[r2SCAN+rVV10 on r2SCAN geometries] F-Si(100)(2×1) with one Si-F bond on each dimer atom, one impact of a neutral 50 eV Ar atom, incident along the normal, on a line that passes 1.31 Å from Si 2.5 Å below the top and 0.63 Å from Si 3.9 Å below the top, slab at 0 K (remark: not checked against measurements; one trajectory, not a mean): lasting energy change (of the relaxed slab holding the Ar and whatever left it, at rest, over the untouched slab and the free projectile) = 5.79 eV